r²SCAN+rVV10 with HSE06 band edges gives the hexagonal tantalum disulfide (0001)/X₁-La₂SiO₅(010) interface (remark: this method failed a lab check: a barrier's change between two metals on one substrate) a Schottky barrier Φ_n of 4.61 eV and a Schottky barrier Φ_p of 1.63 eV. r²SCAN+rVV10 with HSE06 band edges gives the tin dioxide (110) (rutile structure)–iridium(111) interface a Schottky barrier Φ_n of 0.258 eV. r²SCAN+rVV10 with HSE06 band edges gives the fcc copper(100)/orthorhombic disilicon dinitride oxide (110) interface (remark: this method failed a lab check: a barrier's change between two metals on one substrate) a Schottky barrier Φ_n of 4.02 eV and a Schottky barrier Φ_p of 2.63 eV. r²SCAN+rVV10 with HSE06 band edges gives the hexagonal Ta₂AlC(0001)/rhombohedral RbHoSe₂(0001) interface (remark: this method failed a lab check: a barrier's change between two metals on one substrate; 4f levels left out) a Schottky barrier Φ_n of 2.53 eV and a Schottky barrier Φ_p of 0.0386 eV. r²SCAN+rVV10 with HSE06 band edges gives a molybdenum(100) contact to 1L-phosphorene (remark: the sheet didn't stay whole; this method failed a lab check: a barrier's change between two contacts, against spectra) a Schottky barrier Φ_n of 0.836 eV and a Schottky barrier Φ_p of 0.681 eV. r²SCAN+rVV10 with HSE06 band edges predicts that the tetragonal dimolybdenum boride (101)/monoclinic Bi₂Se₃O₁₀(100) interface (remark: this method failed a lab check: a barrier's change between two metals on one substrate) has a Schottky barrier Φ_n of 1.57 eV and a Schottky barrier Φ_p of 3.13 eV. r²SCAN with HSE06 band edges gives hafnium digermanide on a gallium arsenide (110) substrate (remark: this method failed a lab check: a barrier's change between two contacts on one III–V crystal; this method failed a lab check: a barrier's change between two nitrides or other such compounds on Si or Ge) a Schottky barrier Φ_n of 0.534 eV and a Schottky barrier Φ_p of 0.691 eV. r²SCAN+rVV10 with HSE06 band edges predicts that the rhombohedral PdCoO₂(0001)/α-Cr₂O₃(0001) interface (remark: this method failed a lab check: a barrier's change between two metals on one substrate) has a Schottky barrier Φ_n of 1.76 eV and a Schottky barrier Φ_p of 2.79 eV. r²SCAN+rVV10 with HSE06 band edges predicts that the L21 Co₂MnGe(100)/orthorhombic calcium zirconate (010) interface (remark: this method failed a lab check: a barrier's change between two metals on one substrate) has a Schottky barrier Φ_n of 2.14 eV and a Schottky barrier Φ_p of 3.49 eV. r²SCAN+rVV10 with HSE06 band edges gives the fcc gold(111)/rhombohedral potassium bromate (112̄0) interface (remark: this method failed a lab check: a barrier's change between two metals on one substrate) a Schottky barrier Φ_n of 2.23 eV and a Schottky barrier Φ_p of 2.56 eV. r²SCAN+rVV10 with HSE06 band edges gives Fm-3m Al(110) on Pnma GeSe(100), fit 2 (remark: this method failed a lab check: a barrier's change between two metals on one substrate) a Schottky barrier Φ_n of 0.677 eV and a Schottky barrier Φ_p of 0.654 eV. r²SCAN+rVV10 with HSE06 band edges predicts that Fm-3m TiN(100) on P63/mmc MoSe2(0001), fit 2 (remark: this method failed a lab check: a barrier's change between two metals on one substrate) has a Schottky barrier Φ_n of 0.347 eV and a Schottky barrier Φ_p of 1.05 eV. r²SCAN+rVV10 with HSE06 band edges gives the orthorhombic Zr₃AlN(021)/β-Mg₂V₂O₇(001) interface (remark: this method failed a lab check: a barrier's change between two metals on one substrate) a Schottky barrier Φ_n of 0.360 eV and a Schottky barrier Φ_p of 3.86 eV. r²SCAN+rVV10 with HSE06 band edges predicts that the fcc platinum(110)/cubic zinc selenide (110) interface (remark: this method failed a lab check: a barrier's change between two metals on one substrate) has a Schottky barrier Φ_n of 1.22 eV and a Schottky barrier Φ_p of 1.12 eV. In experiments on Pt on ZnSe, the Schottky barrier for electrons is 1.4 eV (300 K, n-type, highest reported value). r²SCAN+rVV10 with HSE06 band edges predicts that the C15 NdMg₂(110)/orthorhombic K₂PtS₂(011) interface (remark: this method failed a lab check: a barrier's change between two metals on one substrate; 4f levels left out) has a Schottky barrier Φ_n of 0.438 eV and a Schottky barrier Φ_p of 1.97 eV. r²SCAN+rVV10 with HSE06 band edges gives the Hf-terminated strontium hafnate (101) (orthorhombic perovskite structure)–rhenium(0001) interface a Schottky barrier Φ_n of 2.43 eV. r²SCAN+rVV10 with HSE06 band edges predicts that Pm-3m LaCd(111) on P63/mmc InSe(0001) (remark: this method failed a lab check: a barrier's change between two metals on one substrate) has a Schottky barrier Φ_n of 0.838 eV and a Schottky barrier Φ_p of 0.284 eV. r²SCAN+rVV10 with HSE06 band edges predicts that P63/mmc Ta2GaC(0001) on Fm-3m BaTe(100) (remark: this method failed a lab check: a barrier's change between two metals on one substrate) has a Schottky barrier Φ_n of 0.0291 eV and a Schottky barrier Φ_p of 2.01 eV. r²SCAN+rVV10 with HSE06 band edges gives a bismuth(0001) contact to 1L-GaTe (remark: this method failed a lab check: a barrier's change between two contacts, against spectra) a Schottky barrier Φ_n of 0.475 eV and a Schottky barrier Φ_p of 1.65 eV. r²SCAN+rVV10 with HSE06 band edges gives the fcc platinum(110)/cubic antiperovskite Ca₃PN(110) interface (remark: this method failed a lab check: a barrier's change between two metals on one substrate) a Schottky barrier Φ_n of 1.46 eV and a Schottky barrier Φ_p of 0.162 eV. r²SCAN+rVV10 with HSE06 band edges gives the antifluorite diiridium phosphide (100)/rhombohedral CaGa₂As₂(101̄4) interface (remark: this method failed a lab check: a barrier's change between two metals on one substrate) a Schottky barrier Φ_n of 0.718 eV and a Schottky barrier Φ_p of -0.315 eV. r²SCAN with HSE06 band edges gives Pt on BAs(001) (remark: this method failed a lab check: a barrier's change between two contacts on one III–V crystal; this method failed a lab check: a barrier's change between two nitrides or other such compounds on Si or Ge) a Schottky barrier Φ_n of 1.41 eV and a Schottky barrier Φ_p of 0.356 eV. r²SCAN+rVV10 with HSE06 band edges predicts that the B2 VTc(110)/δ-ZnCl₂(010) interface (remark: this method failed a lab check: a barrier's change between two metals on one substrate) has a Schottky barrier Φ_n of 1.15 eV and a Schottky barrier Φ_p of 4.42 eV. r²SCAN+rVV10 with HSE06 band edges gives the tetragonal tantalum dioxide (110)/orthorhombic K₂PtS₂(011) interface (remark: this method failed a lab check: a barrier's change between two metals on one substrate) a Schottky barrier Φ_n of 0.523 eV and a Schottky barrier Φ_p of 1.88 eV. r²SCAN+rVV10 with HSE06 band edges predicts that Im-3m V(100) on Pm-3m CsPbF3(100) (remark: this method failed a lab check: a barrier's change between two metals on one substrate) has a Schottky barrier Φ_n of 1.36 eV and a Schottky barrier Φ_p of 1.41 eV. r²SCAN+rVV10 with HSE06 band edges predicts that Fm-3m Co(100) on Pnma BaCO3(101) (remark: this method failed a lab check: a barrier's change between two metals on one substrate) has a Schottky barrier Φ_n of 2.75 eV and a Schottky barrier Φ_p of 3.52 eV. r²SCAN+rVV10 with HSE06 band edges gives the hexagonal strontium(0001)/cubic zinc sulfide (110) interface (remark: this method failed a lab check: a barrier's change between two metals on one substrate) a Schottky barrier Φ_n of 0.763 eV and a Schottky barrier Φ_p of 2.64 eV. r²SCAN+rVV10 with HSE06 band edges gives the tetragonal pentatungsten trisilicide (101)/rhombohedral Sr₃P₂O₈(0001) interface (remark: this method failed a lab check: a barrier's change between two metals on one substrate) a Schottky barrier Φ_n of 3.78 eV and a Schottky barrier Φ_p of 3.76 eV. r²SCAN with HSE06 band edges gives silver on a germanium(111) substrate a Schottky barrier Φ_n of 0.671 eV and a Schottky barrier Φ_p of -0.0180 eV. In the lab, Ag on Ge shows a Schottky barrier for electrons of 0.54 eV (300 K, n-type, highest reported value). r²SCAN+rVV10 with HSE06 band edges gives the tetragonal molybdenum disilicide (101)/6H silicon carbide (101̄0) interface (remark: this method failed a lab check: a barrier's change between two metals on one substrate) a Schottky barrier Φ_n of 1.42 eV and a Schottky barrier Φ_p of 1.50 eV. r²SCAN+rVV10 with HSE06 band edges predicts that the hexagonal zinc(0001)/α-ThSiO₄(110) interface, fit 2 (remark: this method failed a lab check: a barrier's change between two metals on one substrate) has a Schottky barrier Φ_n of 2.07 eV and a Schottky barrier Φ_p of 4.73 eV. r²SCAN with HSE06 band edges gives Gd3Si5 on Si(110), with segregated Sr (remark: this method failed a lab check: a barrier's change on adding atoms; 4f levels left out) a Schottky barrier Φ_n of 0.417 eV and a Schottky barrier Φ_p of 0.702 eV.